ωB97M-V//r2SCAN+rVV10 predicts that the reaction O-H* + Ru(EtCp)2 → O-Ru(EtCp)* + EtCpH (Ru(EtCp)2 = bis(ethylcyclopentadienyl)ruthenium) at a full inhibitor layer of butyltrihydroxysilane (bound by Si(nBu)(OH)3 + H* → SiC4H11O2* + H2O; 2.8 per nm²) on amorphous SiO2 film surface with an areal OH density of 4.1/nm² (A = 1.45 nm² per cell) (remark: not checked against measurements; from a constrained structure, not a true saddle; one patch of a glass that a learned potential made; the slab has a lower form) has an energy of the transition state with respect to the separated reactants of 2.21 eV and an activation barrier from the adsorbed state of 3.26 eV.
ωB97M-V//r2SCAN+rVV10 gives the etch reaction ScF3(s) + 2 HCOOH(g) → ScF(HCOO)2(g) + 2 HF(g) of bulk crystalline ScF3 in Pm-3m (remark: only r2SCAN+rVV10 has a lab check's verdict) an energy of the overall reaction per atom removed of 3.31 eV.
ωB97M-V//ωB97X-D3(BJ) predicts that the gas-phase dissociation ZnEt(OEt)⁺ → Zn(OEt)⁺ + C2H5 (remark: not checked against measurements) has a dissociation energy (T = 0 K) of 2.33 eV.
DD-PBE0 gives nitrogen incorporated in place of oxygen in a low-density amorphous InGaZnO4 network (mass density 5.53 g/cm³) (at an O site with original In–O bond lengths of 2.13, 2.16, 2.22 and 2.34 Å) (remark: a learned potential made the glass; not checked against measurements, and a related check on crystals missed; one site in one model) a transition level (-1/+1) below E_c of 1.43 eV and a transition level (-1/+1) above E_v of 2.06 eV.
DFT-r2SCAN predicts that an O atom (of a hydroxyl; neighbours Ga at 1.98 Å (which has 3 O), In at 2.28 Å (5 O), In at 2.30 Å (6 O); H at 1.009 Å; 1.01 Å from the defect) at interstitial H (charge -1; as a hydroxyl; nearest metals Ga at 2.4 Å, In at 2.7 Å, In at 2.8 Å, In at 2.8 Å and In at 3.2 Å) in amorphous oxide of In and Ga in the atomic ratio 2:1 (remark: not checked against measurements; a learned potential made the glass; it may ionize in a larger cell; metals trap two of the electrons, and in HSE06 such forms are almost never as stable as charge +1; without the cell's charged background, about 0.2 eV higher per unit of positive charge; with the core hole its sign may differ) has an initial-state ΔBE(O 1s) vs. the O mean in the defect-free film of 0.91 eV and an O 1s binding energy shift without final-state effects, relative to the same atom in the absence of the defect of 1.26 eV.
r2SCAN+rVV10 predicts that SiHCl3 adsorbed on (110)-oriented silicon terminated with one hydrogen per topmost surface atom (A = 1.25 nm² per cell) (remark: not checked against measurements) has a molecular adsorption energy (negative if bound) of -0.29 eV.
ωB97X-D3(BJ) predicts that gaseous MoCp2H⁺ (triplet, cation of: bis(cyclopentadienyl)hydridomolybdenum) has a zero-point energy of 4.883 eV.
PBEsol ΔSCF on HSE06 geometries predicts that an O atom (bonded to 2 Al at 1.72 to 1.74 Å with an angle of 126°; 5.6 Å into the amorphous Al2O3 from the interface) in a stack of Al2O3/In-terminated InAs(001) (remark: atoms' shifts narrowly missed their lab check; one small model of the interface) has an O 1s core-electron binding energy shift (ΔCEBE), with the a-Al2O3 interior average set to zero of -1.01 eV, an O 1s BE shift due to initial-state effects, relative to the average BE inside the a-Al2O3 layer of -0.82 eV and an O 1s binding-energy shift due to final-state effects (reference: average line inside the amorphous Al2O3 film) of -0.19 eV.
DFT-HSE06 gives a substitutional Zr impurity at the Y site in cubic yttrium(III) oxide (Wyckoff 8a site, 6-fold coordinated by O, mean neighbour distance 2.28 Å) (remark: a lower state may be missing; a further charge may be stable; this method missed its lab check) a highest thermodynamically stable charge state of 1 e.
r2SCAN on PBEsol geometries predicts that randomly placed Rh vacancies in cubic RhSi (rhodium silicide) in P213 (Rh-site fraction 12%, overall site fraction 6.2/100) has a N(E_F) of 0.20 states/(eV atom).
ωB97X-D3(BJ) predicts that gaseous InMeF(dmp)⁻ (doublet, rearranged, anion of: (3-dimethylaminopropyl)fluoro(methyl)indium) (remark: the ion is at best metastable) has a zero-point energy of 5.538 eV.
DFT-HSE06 gives N_O in amorphous In-Zn oxide (In:Zn = 2:1) (averaged across sites) (remark: a learned potential made the glass; not checked against measurements, and a related check on crystals missed; a single hole may be bound too weakly) an effective electron correlation energy (U) of -0.29 eV.
r2SCAN-D4//ωB97X-D3(BJ) gives gaseous Zn(OSiH3) (name: (siloxo)zinc) (remark: not checked against measurements) a vertical IE of 9.07 eV, a VEA of 1.83 eV, an adiabatic electron affinity of 2.05 eV and an anion vertical electron detachment energy (VEDE) of 2.46 eV.
DFT-HSE06 predicts that two H sitting in one O vacancy of amorphous In-Zn oxide having In:Zn = 1:1 (remark: a learned potential made the glass; not checked against measurements; a larger cell would probably lower r2SCAN's barrier at most sites) has a standard deviation σ over sites of the smallest single-jump barrier from two H on metal atoms to molecular H2 in the 0 charge state of 0.11 eV and a site-to-site standard deviation of the lowest single-hop barrier from two metal-bound H atoms to one metal-bound H and a hydroxyl group in charge state 0 of 0.63 eV.
DFT-r2SCAN predicts that a Zn atom (bonded to 4 O; 3.62 Å from the defect) at interstitial H (charge -1; as H on metal; nearest metals Zn at 1.7 Å, In at 2.0 Å, Zn at 2.4 Å, Zn at 3.1 Å and Ga at 3.3 Å) in a-In–Ga–Zn–O with cation ratio In:Ga:Zn = 1:1:4 (remark: not checked against measurements; a learned potential made the glass; usually not the lowest form at this charge; without the cell's charged background, about 0.2 eV higher per unit of positive charge; with the core hole its sign may differ) has an initial-state ΔBE(Zn 1s) vs. the Zn mean in the defect-free film of 0.33 eV and a Zn 1s binding energy shift without final-state effects, relative to the same atom in the absence of the defect of 0.14 eV.
transition-state theory on r2SCAN+rVV10 predicts that bis(ethylcyclopentadienyl)ruthenium adsorbed on a full inhibitor layer of trichloro(propyl)silane (bound by Si(nPr)Cl3 → SiC3H7Cl* + 2 Cl*; 1.3 per nm²), less one molecule per cell, on clean Ru(0001) (A = 1.57 nm² per cell) (remark: not checked against measurements; with estimated vibrations) has an Arrhenius E_a for molecular desorption at 250 °C of 3.10 eV, a log10 of the prefactor of molecular desorption in s⁻¹ at 250 °C of 18.5, a log10[k_des,mol (s⁻¹)] at 150 °C of -18.5, a log10[k_des,mol (s⁻¹)] at 250 °C of -11.4 and a log10[k_des,mol (s⁻¹)] at 350 °C of -6.6.
r2SCAN+rVV10//rev-vdW-DF2 predicts that cyclo[CCHCHCHCH] adsorbed on Rh(111) precovered with 4.0 CO per nm² (1.01 nm² cell) (remark: the same calculation in rev-vdW-DF2 missed its lab check on clean surfaces; the slab's lower magnetic state isn't used) has a formation energy ΔE_f with respect to gaseous CH4 and H2 of 5.13 eV and a change in adsorbate binding energy from the clean surface (positive = weakened, negative = strengthened) of -0.18 eV.
DD-PBE0 gives O interstitial in amorphous In-Ga-Zn-O (In:Ga:Zn = 3:2:1) (remark: a learned potential made the glass; not checked against measurements, and a related check on crystals missed) a σ[ε(0/-2)], site-to-site of 0.16 eV and a standard deviation over sites of the (0/-2) transition level above the valence band maximum of 0.18 eV.
DFT-r2SCAN gives La-doped, O-deficient tetragonal Hf0.75Zr0.25O2 (P42/nmc) with La on 12.5% of cation sites and compensating vacancies on 3.12% of O sites (fully relaxed, single Hf21Zr7La4O62 SQS) (remark: not checked against measurements; the tetragonal cell is distorted, and is tetragonal only on average; nearer to cubic than to tetragonal) a shortest pseudocubic lattice parameter of 5.162 Å, a middle pseudocubic lattice parameter of 5.177 Å and a longest pseudocubic lattice constant of 5.182 Å.
PW6B95-D3(BJ)//ωB97X-D3(BJ) gives the prereactive complex in the gas-phase abstraction reaction of MoO2F2 with SiH3 forming MoO2F and SiH3F (doublet state) (remark: not checked against measurements) a ΔH(298 K) relative to separated reactants of -24.2 kJ/mol.
PBE0-D3(BJ)/SMD//B3LYP-D4 gives the aqueous cleavage of the Ti-N bond of Ti(OOH)(OH)2-NHTi(OH)3 (a cluster model of titanium nitride in peroxide) by OH⁻ (extra explicit H2O: 3, etchant: 1 mol/L, reaction type: hydrolysis) (remark: this method missed its lab check; includes the metal's uptake of water; the metal may hold too few waters; forms with a further bridge, which can be much lower, were left out) a Gibbs free energy of the reactant complex relative to the separated reactants at 25 °C of -29.9 kJ/mol, a ΔG‡ (Ti–N cleavage, 25 °C, vs. separated reactants) of -21.7 kJ/mol and a ΔG of the product complex vs. separated reactants (25 °C) of -122.8 kJ/mol.
B3LYP-D4/C-PCM with no outer waters gives [MoO2(C2H3O2)(OH)(H2O)2](aq) (distorted octahedral, singlet, ligand bound by 1 carboxyl O; ligand, in any protonation state: acetate) an oxygen–hydrogen bond length for the most positive hydrogen of 0.972 Å, a zero point energy E_ZP of 315.5 kJ/mol and a number of atoms coordinated to Mo of 6.
rev-vdW-DF2 predicts that atomic F overlayer on Si-terminated TiSi2(111), Strukturbericht type C54 (in-plane cell area 1.36 nm²) (remark: not checked against measurements; the surface itself rearranges) has a ΔE_f per adsorbate at 4.4 nm^-2 vs. F2(g), mean of -3.98 eV, a ΔE_f per adsorbate at 6.6 nm^-2 vs. F2(g), mean of -3.95 eV and a ΔE_f per adsorbate at 8.8 nm^-2 vs. F2(g), mean of -3.96 eV.
DFT-HSE06 predicts that P diffusing interstitially in 3C-silicon carbide (path: the lowest for long-range travel, charge +1) (remark: a change of spin could lower the barrier; a rival form or path lies close; not checked against measurements) has an activation volume for migration (positive when the barrier increases with pressure) of -6.0 Å^3, a rate of change of the diffusion barrier with equibiaxial tensile strain in the (001) plane, lowest value over orientations of 54 meV/%, a rate of change of the diffusion barrier with equibiaxial tensile strain in the (001) plane, highest value over orientations of 168 meV/%, a min. dE_m/dε over orientations (uniaxial stress ∥ [110], tensile ε > 0) of -38 meV/% and a max. dE_m/dε over orientations (uniaxial stress ∥ [110], tensile ε > 0) of 157 meV/%.
ωB97M-V/SMD//B3LYP-D4 gives aqueous Ge–H oxidation of GeF3-H with peracetic acid as the oxidant (explicit solvation by 3 extra waters, 1 molar etchant, oxidation in more than one elementary step) (remark: this method missed its lab check; probably too high, as this functional overestimates saddles with a long O-O bond) an electronic energy of the third transition state relative to the separated reactants (Ge-O forms, H-O forms, Ge-H breaks, O-O breaks and 2 H transfers) of 52.9 kJ/mol.
r2SCAN+rVV10 gives a vacuum-separated ZrO2 (010) slab containing 6 cation layers and constructed from the monoclinic structure (space group P21/c) (double-sided H2O adsorption, 2 per side per 27 Å² cell) (remark: not checked against measurements) a tensile (+) or compressive (−) surface stress along the cell's 5.13 Å axis of 0.10 N/m, a surface stress τ transverse to the 5.13 Å unit-cell edge (τ > 0 tensile) of -1.24 N/m and an absolute off-diagonal component of the surface stress tensor, with one axis along the 5.13 Å cell edge of 0.46 N/m.
DFT-r2SCAN gives a two-dimensional GeS monolayer with the SnS-type lattice (under -2% biaxial strain, relaxed from a polar initial structure) (remark: not checked against measurements) a lattice parameter (armchair) of 4.596 Å, a lattice constant along the zigzag direction of 3.465 Å, a vertical distance between the topmost and bottommost atoms of 2.62 Å, a polar displacement of the metal atoms along the armchair direction of 0.682 Å, an in-plane 2D electric polarization of 570 pC/m and an effective charge per metal atom averaged over the polar displacement of 4.2 e.
ωB97M-V without VV10//ωB97X-D3(BJ) gives gaseous NbOBr3 (name: tribromooxoniobium) a dipole moment of 1.09 D.
r2SCAN+rVV10 gives rearranged F-containing amorphous HfO2 after replacement of 2.5 O/nm² with 2 F each (surface area of 1.20 nm² per cell) (remark: a rebuilt layer, which a real surface needn't reach; from a provisional projection; one patch of a glass that a learned potential made; the slab may be too thin) a mean F-Hf ICOHP for added fluorine bonded to 2 Hf of -4.03 eV and a mean ICOBI per F–Hf bond, added F with 2 Hf neighbors of 0.41.
ωB97M-V/SMD//B3LYP-D4 predicts that the first intermediate in the aqueous cleavage of the Ge-O bond of Ge(OH)2F-OSiH3 (a cluster model of SiGe's oxide) by H2O2 (keeping its O-O bond) (3 further explicit waters, etchant at 1 mol/L, associative path; at this point: adduct) has a Wiberg bond order (WBO) of the germanium–oxygen bond to the leaving group of 0.70, an IAO-derived charge of the germanium center of 1.76 e and an IAO atomic charge on the departing O atom of -0.98 e.
LAK on r2SCAN geometries gives a Ga atom (neighbours O at 1.81, 1.88, 1.90 and 1.95 Å; nearest metal Ga at 2.75 Å; 2.08 Å from the defect) at an O vacancy (charge +1; the missing O was bonded to 3 Ga; nearest metals Ga at 1.7 Å, Ga at 2.0 Å, Ga at 2.1 Å, Ga at 2.8 Å and Ga at 3.4 Å) in a-In–Ga–Zn–O with cation ratio In:Ga:Zn = 1:4:1 (remark: a learned potential made the glass; this form is never the stable one in HSE06) a spin-up minus spin-down s-electron count in the atomic PAW sphere of 0.003 electrons, a p component of the local spin magnetization in the PAW sphere of 0.002 electrons and a n_d↑ − n_d↓ in the atom's PAW sphere of 0.005 electrons.
r2SCAN+rVV10 predicts that the reaction Mg(C5H5)2(g) + NH2* → NH(MgC5H5)* + C5H6(g) (exchange with a surface group; the two bonds swap partners) at a surface Ga atom on otherwise clean In0.25Ga0.75N(10-10) (a neighbouring N bears H, 1.39 nm² cell) (remark: crowded by its periodic images; one random arrangement of the alloy; the saddle covers only a later part of the step) has a d(Mg–N) at the TS (bond formed) of 2.04 Å, a d(C–H) at the TS (bond formed) of 1.17 Å, a TS bond length r(Mg–C), shortest of 5 bonds broken in the reaction of 2.58 Å, a TS bond length r(Mg–C), longest of 5 bonds broken in the reaction of 3.20 Å, a transition-state interatomic distance of the N–H bond broken in the reaction of 1.88 Å and a lower bound on the imaginary frequency of the transition state of 156 1/cm.